We ran r²SCAN+rVV10, from the Fermi surface on LaCCl [C2/m] and found that its mean intraband plasma frequency is 3.43 eV.
When LaHg2 [P6/mmm] is calculated with r²SCAN, from the Fermi surface, the mean intraband plasma frequency is 4.76 eV.